DFT results

At the r²SCAN+U shifted to the HSE06 gap level, RbUWO₆ in Imma, no. 74 shows a calculated excess of the optical onset over the energy gap of 1.57 eV, a direct-transition absorption onset at α = 10 × 10⁴ cm⁻¹ of 4.26 eV, an α_dir(589 nm) of 0.00 per μm and an ideal solar conversion efficiency of a 0.5 micron thick PV cell without phonon-assisted absorption of 0.4 %.
According to r²SCAN+rVV10 shifted to the HSE06 gap, K₃Tb₂ScS₆ in C2/m, no. 12 (remark: 4f levels left out) has a direct-transition absorption onset at α = 1 × 10⁴ cm⁻¹ of 3.80 eV, a calculated excess of the optical onset over the energy gap of 0.76 eV, a direct-transition absorption onset at α = 10 × 10⁴ cm⁻¹ of 3.89 eV, an α_dir(589 nm) of 0.00 per μm and an ideal solar conversion efficiency of a 0.5 micron thick PV cell without phonon-assisted absorption of 0.3 %.
At the r2SCAN level, Y₁₀Si₃Sb₃ in P6̄2m, no. 189 shows a number of 5p electrons per antimony atom in filled states of 3.7 and an occupied Sb 5p band center relative to the Fermi level of -3.34 eV.
According to r2SCAN, Y3Pt4In2 in C2/m has a number of 5p electrons per indium atom in filled states of 2.3 and an occupied In 5p band center relative to the Fermi level of -3.16 eV.
At the r²SCAN+rVV10 level, Cs₃Ta₂OCl₁₀ in I4/mmm, no. 139 shows a magnitude of the O quadrupole coupling constant of 0.182 MHz and a highest O NQR frequency of 0.049 MHz.
At the r2SCAN level, Ca₂Pd₆Sb₃ in P6̄2m, no. 189 shows a density of states at the Fermi level with spin-orbit coupling of 0.27 per eV per atom.
At the r²SCAN+rVV10 shifted to the HSE06 gap level, C34H26 in P-1 shows a direct-transition absorption onset at α = 1 × 10⁴ cm⁻¹ of 3.12 eV, a calculated excess of the optical onset over the energy gap of 0.12 eV, a direct-transition absorption onset at α = 10 × 10⁴ cm⁻¹ of 3.12 eV, an α_dir(589 nm) of 0.00 per μm and an ideal solar conversion efficiency of a 0.5 micron thick PV cell without phonon-assisted absorption of 2.1 %.
At the r²SCAN+rVV10 level, Ta₃NbSe₂ in P4mm, no. 99 shows a mean Bader basin volume V_Bader of Ta of 16.7 Å³, a mean Bader basin volume V_Bader of Nb of 15.7 Å³ and a mean Bader basin volume V_Bader of Se of 23.6 Å³.
At the r2SCAN level, Ni₂PtSb₆ in P3̄1m, no. 162 shows a real part of the dielectric function at 633 nm of 1.4 and an imaginary part of the dielectric constant at a wavelength of 633 nm of 45.
At the r²SCAN+rVV10 level, Rb6AtCl5 in C2/m shows a volume of 37.8 A^3/atom.
According to r²SCAN+rVV10, Zn₂SnTe₄ in P4̄2m, no. 111 has a bulk modulus B of 37 GPa.
At the r2SCAN level, MgNbNi₂ in P4/mmm, no. 123 shows a wavelength of the reflectance dip of 480 nm and a dip reflectance of 46 %.
According to r²SCAN+rVV10, Tl2BaCeSe4 in P2/m has a volume of 32.1 A^3/atom.
According to r²SCAN+rVV10, Zr₂PTe₂ in R3̄m, no. 166 has an unscreened free-carrier plasma energy ħω_p of 3.62 eV, a minimum Drude plasma frequency over polarization directions of 1.93 eV, a lowest plasmon frequency of 18.03 eV, a solar-weighted absorptance of an optically thick sample of 57 %, a VLT (10 nm film) of 30 % and a hyperbolic window width of 0.21 eV.
According to r2SCAN, Li₃Nb₆O₁₁ in P3̄m1, no. 164 has a volume of 11.6 A^3/atom.
According to r2SCAN, LiSmS₂ in R3̄m, no. 166 has a hole effective mass mh* in the (001) plane of 2.3 mₑ and a hole effective mass along c of 0.44 mₑ.
Experiment gives (NH4)2HPO4 (P21/c) a refractive index of 1.52 (at 589 nm, anisotropic crystal). According to r²SCAN+rVV10 shifted to the HSE06 gap, phosphammite ((NH₄)₂HPO₄) has a refractive index n for 589 nm light polarised at 38° to the c axis of 1.52, a n(589 nm) at 18° from the a axis of 1.53 and a refractive index at 589 nm for light polarized along b of 1.54.
At the r2SCAN level, Zr₂IrIn in P4/mmm, no. 123 shows a mean Bader effective charge QB of Zr of 1.32 e, a mean Bader effective charge QB of Ir of -1.78 e and a mean Bader effective charge QB of In of -0.86 e.
According to r2SCAN, Zr₄C₂SbTe in P6̄m2, no. 187 has an E_f of -0.97 eV/atom.
At the r2SCAN level, Mg₃Pd₂Au₂ in C2/m, no. 12 shows an elastic modulus c46 of 6.6 GPa.
According to r2SCAN, PbTa₂V₂O₁₁ in R3̄m, no. 166 has a G of 41.8 GPa, a Young's modulus of 111 GPa, a negative ratio of transverse to axial strain of 0.33, a crystal density of 5.83 g/cm^3, a K of 105 GPa and an AU of 0.47.
At the r2SCAN level, CrMn₄Co₁₀Si₅ in R3̄m, no. 166 shows a number of 3d electrons per chromium atom in filled states of 5.2, an occupied Cr 3d band center relative to the Fermi level of -2.13 eV, a number of 3d electrons per manganese atom in filled states of 5.8, an occupied Mn 3d band center relative to the Fermi level of -2.50 eV, a number of 3d electrons per cobalt atom in filled states of 8.0 and an occupied Co 3d band center relative to the Fermi level of -2.23 eV.
At the r²SCAN+rVV10 level, Rb4TlO3 in Cc shows a main component Vzz of the EFG tensor at Tl of 28.5 ×10²¹ V/m² and an EFG asymmetry parameter η at the Tl site of 0.39.
At the r2SCAN level, HfZr₂ in P6̄2m, no. 189 shows a DOS(EF) of 0.72 per eV per atom.
According to r2SCAN, NiPd4Zn in P4/mmm has a largest local spin moment inside an integration sphere of 1.12 μ_B.
According to r2SCAN, Al₃Sn(BO₃)₄ in R32, no. 155 has a main component Vzz of the EFG tensor at Al of -0.29 ×10²¹ V/m², an EFG asymmetry parameter η at the Al site of 0.70, a magnitude of the Al quadrupole coupling constant of 1.02 MHz, a highest Al NQR frequency of 0.283 MHz, a main component Vzz of the EFG tensor at Sn of -4.27 ×10²¹ V/m² and an EFG asymmetry parameter η at the Sn site of 0.00.
At the r2SCAN level, NaZnPO4 in P21/c shows an energy offset between the first and second valence bands of 0.00 eV.
At the r²SCAN+rVV10 level, MgCd₃Te₄ in P4̄3m, no. 215 shows a volume of 34.3 A^3/atom.
According to r2SCAN, CaMg₃Sn₂ in C2/m, no. 12 has a density of states at the Fermi level with spin-orbit coupling of 0.34 per eV per atom.
At the r²SCAN+rVV10 level, TaTeS in P21/m shows a number of 3p electrons per sulfur atom in filled states of 4.4 and an occupied S 3p band center relative to the Fermi level of -4.08 eV.
According to r2SCAN, La₅Ir₂AuIn₂ in P4/mbm, no. 127 has a 400–700 nm absorption cross section per volume of a sphere in water in the small-particle limit of 17 μm²/μm³ and a 700–1350 nm absorption cross section per volume of a sphere in water in the small-particle limit of 5.4 μm²/μm³.
According to r2SCAN, AgAu₂Zn in Cmmm, no. 65 has an Ag-4d N(EF) per eV per Ag atom of 0.038, an Au-5d N(EF) per eV per Au atom of 0.079 and a Zn-3d N(EF) per eV per Zn atom of 0.005.